DFT results

Formula, Symmetry, Case, Method, Result
LaPdGe2Si, -, "(100)-oriented film, about 11 Å thick (on the ordered crystal's own axes), with Y for the outermost La", vdW-DF2, DOS within ~0.2 eV of E_F 0.350 states/eV per atom
NpAsS, P4/nmm, -, r²SCAN, DOS within ~0.2 eV of E_F 0.530 states/eV per atom; spin polarisation near the Fermi level 70.92 %; largest local magnetic moment (spin contribution) 3.779 Bohr magnetons